First-principles data

r2SCAN+rVV10//rev-vdW-DF2 predicts that the reaction HI* → H* + I* on Sc/Si-terminated ScSi(010) (axes c < a < b) (remark: the same calculation in rev-vdW-DF2 missed its lab check; the saddle is mainly another motion than the bond's breaking) has an activation barrier relative to the adsorbed reactant of 0.13 eV and a TS energy vs. gas-phase reactant of -0.57 eV.
HISS predicts that a peroxide defect formed by hole self-trapping (charge state +2) in a-InGaZnO$_4$ (cooling rate 270 K/ps) (on atoms within a few Å of an O site at the top of the valence band, originally bonded to Zn at 1.84 Å, Ga at 1.89 Å, Zn at 1.92 Å) (remark: a learned potential made the glass; not checked against measurements, and a related check on crystals missed; one site in one model) has an E$_c$ − ε(0/+2) of 2.17 eV and an ε(0/+2) − E$_v$ of 1.25 eV.
r2SCAN+rVV10 gives the reaction AlCl2* + F* → Al vacancy + AlFCl2(g) at a top Al atom (originally bonded to 5 F) on α-AlF3(11-20) (1.39 nm² cell) (remark: not checked against measurements; a state may be metastable) an etch product desorption energy of 3.66 eV.
harmonic transition-state theory on rev-vdW-DF2 predicts that the reaction RuF5* + SiH3* → RuF4* + SiH3F* on Ru(0001) (remark: this method missed its lab check on barriers; a lower path, on which other bonds change too, may exist; a reactant or product has no intact minimum; further bonds break past the saddle) has a log10 of the forward rate constant in s⁻¹ at 200 °C, per site at unit coverages of 3.0, a log10 of the forward rate constant in s⁻¹ at 300 °C, per site at unit coverages of 4.6 and a log10 of the forward rate constant in s⁻¹ at 400 °C, per site at unit coverages of 5.8.